DFT results

Q: What does CCSD(T) embedded in RPA+ give for Li_{i} migration in bixbyite indium sesquioxide (singly positive) (remark: this method missed its lab check)?
A: The three-dimensional diffusion barrier is 0.47 eV.

Q: What does r²SCAN give for C on As's site next to S on As's site in zinc-blende GaAs (F-43m)?
A: The association energy for (C_{As}-S_{As})^0 formed from C_{As}^- + S_{As}^+ (energy cost of separating the pair) is 0.29 eV.

Task: estimate the r²SCAN with HSE06 band edges result for a fluorine substitutional on oxygen (F_{O}) in Bi12O20Sn (I23, cubic) (site 8c at 0.39 0.39 0.39, in the growth that favours it most).
Answer: formation energy (charge +1, Fermi level at VBM) -1.90 eV, formation energy (charge 0, Fermi level at VBM) 1.49 eV and formation energy (charge -1, Fermi level at VBM) 3.14 eV

Task: estimate the HSE result for a silver-on-gallium antisite (Ag_{Ga}) in chalcopyrite AGS (I-42d, tetragonal) (remark: further charges may be stable).
Answer: transition level ε(0/-) measured from the VBM 0.60 eV, transition level ε(0/-) measured down from the CBM 1.68 eV, transition level ε(-/2-) measured from the VBM 1.17 eV and transition level ε(-/2-) measured down from the CBM 1.10 eV

Q: What does r²SCAN+rVV10 give for the Ba4OP2 (001) surface (I4/mmm, tetragonal) (Ba termination above P)?
A: The surface energy per unit area is 0.54 J/m².

Q: What does r²SCAN give for the Remeika phase La3Ru4Sn13 (111) surface (3 Sn termination above La3Ru4)?
A: The workfunction is 3.73 eV.

Q: What does r²SCAN with HSE06 band edges give for a vacant calcium site (Vac_{Ca}) in CCa4N4 (Pnma, orthorhombic) (site 4c at 0.38 0.25 0.88)?
A: The transition level ε(-/2-) measured from the VBM is 1.31 eV and the transition level ε(-/2-) measured down from the CBM is 1.48 eV.

Q: What does r²SCAN give for the (0001) surface of SrCuAs (P63/mmc) (ending in half a plane of Sr over CuAs) (remark: The ionisation energy lies outside the usual range, so it may be wrong)?
A: The directionally averaged tensile surface stress is 0.4 N/m.

Task: estimate the HSE result for a lanthanum substitutional on barium (La_{Ba}) in BaGaNdO4 (P212121, orthorhombic) (remark: 4f levels left out).
Answer: transition level ε(+/-) measured from the VBM 4.45 eV and transition level ε(+/-) measured down from the CBM 1.03 eV

Task: estimate the r²SCAN+rVV10 with HSE06 band edges result for a vacant cadmium site (Vac_{Cd}) in Cd7MgTe8 (F-43m, cubic) (site 4b at 0.5 0.5 0.5) (remark: further charges may be stable).
Answer: photoluminescence linewidth at room temperature for recombination of a conduction-band electron with the defect in charge state -1 0.30 eV

Task: estimate the RPA+ on r²SCAN's orbitals result for Co_{i} migration in fluorite-type calcium difluoride (singly positive, unpaired electrons: 2) (remark: this method missed its lab check).
Answer: three-dimensional diffusion barrier 1.83 eV

Q: What does r²SCAN give for the LaRhSi (100) surface (P213, cubic) (Si termination above La)?
A: The vertical relaxation of surface silicon (negative towards the centre of the slab) is -0.18 Å.

Q: What does r²SCAN give for the (100) surface of Sc3CuS (Cmcm) (ending in Sc3CuS over Sc3CuS)?
A: The surface energy per unit area is 1.38 J/m².

Q: What does HSE give for an aluminum substitutional on carbon (Al_{C}) in orthorhombic B12C2Mg?
A: The transition level ε(3+/2+) measured from the VBM is 0.40 eV, the transition level ε(3+/2+) measured down from the CBM is 2.54 eV, the transition level ε(2+/+) measured from the VBM is 0.64 eV and the transition level ε(2+/+) measured down from the CBM is 2.30 eV.

Q: What does r²SCAN with HSE06 band edges give for a vacant aluminum site (Vac_{Al}) in AlIrMgTi (F-43m, cubic)?
A: The transition level ε(0/-) measured from the VBM is 0.01 eV, the transition level ε(0/-) measured down from the CBM is 1.61 eV, the transition level ε(-/2-) measured from the VBM is 0.04 eV, the transition level ε(-/2-) measured down from the CBM is 1.58 eV, the transition level ε(2-/3-) measured from the VBM is 0.10 eV and the transition level ε(2-/3-) measured down from the CBM is 1.53 eV.

Task: estimate the HSE result for a chlorine–zirconium defect pair (Cl_{O}–Zr_{Al}) in alpha-aluminium oxide (R-3c, rhombohedral) (remark: Cl_O–Zr_Al(-1) has rearranged away from the named sites; the host may rearrange around Cl_O–Zr_Al(-1)).
Answer: transition level ε(0/-) measured from the VBM 7.36 eV and transition level ε(0/-) measured down from the CBM 0.75 eV